First-principles data

According to r2SCAN+rVV10, a neutral boron interstitial defect in Rh7W in Fm-3m (32-atom host supercell, Rh-rich regime) (remark: doubtful: it includes the strain energy of another functional's geometry) has a formation energy E_f of 0.0 eV.